Formula & Symmetry & Functional & Density of states within about 0.2 eV of the Fermi level [states/eV per atom] \\
\hline
InFeLa3 & Pm-3m & DFT-HSE06 & 0.733 \\